First-principles data

A Zn atom (neighbours O at 1.93, 1.94, 2.03 and 2.19 Å; nearest metal Ga at 2.87 Å; 2.46 Å from the defect) at an O vacancy (charge +1; the missing O was bonded to 1 In and 3 Zn; nearest metals In at 1.8 Å, Zn at 2.2 Å, Zn at 2.4 Å, Zn at 2.5 Å and Ga at 3.5 Å) in a-InGaZnO₄ (cooling rate 270 K/ps) was studied in r²SCAN (remark: not checked against measurements; a learned potential made the glass; it may ionize in a larger cell; the isotropic part lacks core polarization; this form is never the stable one in HSE06), where its isotropic ⁶⁷Zn hyperfine coupling equals 23.8 MHz, its principal ⁶⁷Zn hyperfine value (smallest in size) equals 20.3 MHz, its principal ⁶⁷Zn hyperfine value (middle in size) equals 22.2 MHz and its principal ⁶⁷Zn hyperfine value (largest in size) equals 29.0 MHz.
MoO(OH)Cl₂* + H* -> MoOCl₂* + H₂O* on Mo (111) was studied in harmonic transition-state theory on rev-vdW-DF2 (remark: this method missed its lab check on barriers; the saddle is only one stage's, and another may be higher; DFT didn't follow the whole path), where its log10 of the forward rate constant in s⁻¹ (200 °C, per site at unit coverages) equals -5.9, its log10 of the forward rate constant in s⁻¹ (300 °C, per site at unit coverages) equals -2.5, its log10 of the forward rate constant in s⁻¹ (400 °C, per site at unit coverages) equals -0.2 and its log10 of the backward rate constant in s⁻¹ (300 °C, per site at unit coverages) equals 5.5.
Within transition-state theory on RPBE with PBEsol's prefactor, an isolated Mo adatom at the B-type step (triangular microfacet) on Ru(0001) (remark: the same calculation in r2SCAN+rVV10 missed its lab check on barriers) is found to have a rate per path of descending the step by a hop (25 °C) of 0.021 s⁻¹, a rate per path of descending the step by a hop (100 °C) of 14 s⁻¹, a rate per path of descending the step by a hop (250 °C) of 25000 s⁻¹ and a rate per path of descending the step by a hop (400 °C) of 1.6e+06 s⁻¹.
Within r²SCAN on r²SCAN+rVV10 geometries, a slab model of the orthorhombic Pca21 HfO₂ (001) surface (free-standing, 6 cation layers) (biaxially strained by -3%, bare surfaces, polar axis [001], surface polarity assigned as cut) (remark: not checked against measurements) is found to have an energy of the equally strained crystal that it was cut from relative to the bulk monoclinic (P21/c) phase without strain of 176.8 meV per cation.
A vacancy of Ti in rutile TiO2 (P42/mnm) (charge -3, spin 1/2, about C1 symmetry, nucleus: Ti with 6 O at 1.86 to 2.11 Å, 3.2 Å from the atom with the most spin) was studied in DD-PBE0 on HSE06 geometries (remark: this charge is never the stable one), where its isotropic ⁴⁷Ti hyperfine coupling a equals 0.79 MHz, its axial ⁴⁷Ti hyperfine coupling b (A∥ = a + 2b) equals -0.15 MHz, its quadrupole coupling eQVzz/h of ⁴⁷Ti equals -14.2 MHz and its net spin on the atom (in its Voronoi cell) equals -0.001 electrons.
Interstitial C (charge 0; 2.2 Å into the amorphous SiO2 from the interface at the C face (000-1) of 4H-SiC; nearest its centre are C at 0.0 Å, O at 1.2 Å and Si at 1.9 Å) in a stack of SiO₂ on the (0001) and (000-1) surfaces of 4H-SiC was studied in PBEsol on HSE06 geometries (remark: atoms' shifts narrowly missed their lab check; one small model of the interface; atoms move off their sites), where its initial-state Si 2p binding-energy shift caused by the defect (one atom 3.5 Å from the defect's centre) equals 0.09 eV and its initial-state O 1s binding-energy shift caused by the defect (one atom 3.8 Å from the defect's centre) equals 0.01 eV.
Zn/Si co-substituted wurtzite AlN with cation-site fractions of 16.7% Zn and 16.7% Si (zero stress, one Al₃₂Zn₈Si₈N₄₈ special quasirandom structure (SQS), single-domain) was studied in GGA-PBEsol (remark: not checked against measurements), where its elastic constant C11 equals 360 GPa, its elastic constant C12 equals 133 GPa, its elastic constant C13 equals 106 GPa, its elastic constant C33 equals 362 GPa and its elastic constant C44 equals 100 GPa.
A C atom (in C5H7O2; bonded to 3 H and C; one of 2 alike) of reacted acetylacetone (enol) (split into C5H7O2 (on Ga) and H (on O)) on bare β-Ga2O3(010) (coverage 0.73 per nm²) was studied in HSE06 ΔSCF on r²SCAN+rVV10 geometries (remark: not checked against measurements; the surface is metastable, as it has a lower form; other products may be lower), where its core-level C 1s binding-energy shift (relative to C bonded to 3 H and C in gaseous Hacac, 1.50 Å from its heavy neighbour) equals 0.20 eV.
a free pair of neutral fluorine and tantalum atoms (spin treatment: unrestricted, state: lowest found) was studied in scalar-relativistic r²SCAN, where its net number of unpaired spins (0.2 Å apart) equals 0.00, its net number of unpaired spins (0.25 Å apart) equals 0.00, its net number of unpaired spins (0.3 Å apart) equals 0.00, its net number of unpaired spins (0.35 Å apart) equals 0.00, its net number of unpaired spins (0.4 Å apart) equals 0.00 and its net number of unpaired spins (0.45 Å apart) equals 0.00.
The band of the O-H stretch of OH bonded to Si (one mode per cell) at the reacting site after the step O-HfCl3* + N2H4 → O-HfCl2(NHNH2)* + HCl (earlier: HfCl4 binds at O-H and loses Cl as HCl) on α-cristobalite SiO2(101) with 4.9 single silanols per nm² (1.6 nm² cell) was studied in r²SCAN+rVV10 (remark: not checked against measurements; the product may have lower forms), where its infrared intensity (per cell, field normal to the surface) equals 6.7 km/mol.
Within unimolecular rate theory on CCSD(T)//PBE0-D3(BJ), gaseous SiI3OCH(CH2N(CH3)2)(CH3) (10 Pa in 100 Pa N₂) (remark: the same calculation in ωB97M-V missed its lab check on main-group rates; faster routes may be missing) is found to have a log10 of an upper bound on the total one-step unimolecular decomposition rate in s⁻¹ (100 °C) of -18.1, a log10 of an upper bound on the total one-step unimolecular decomposition rate in s⁻¹ (200 °C) of -11.0, a log10 of an upper bound on the total one-step unimolecular decomposition rate in s⁻¹ (300 °C) of -6.2, a log10 of an upper bound on the total one-step unimolecular decomposition rate in s⁻¹ (400 °C) of -2.7 and a temperature at which an upper bound on the total one-step unimolecular decomposition rate reaches 0.01 s⁻¹ of 425 °C.
Within vdW-DF2, NMe3 adsorbed on Co(0001), with a full layer of H in fcc hollows (molecular adsorption, coverage 1.19 nm⁻²) (remark: not checked against measurements; at best metastable, as a reacted form is lower in r2SCAN+rVV10) is found to have an adsorption energy (negative if bound) of -0.48 eV.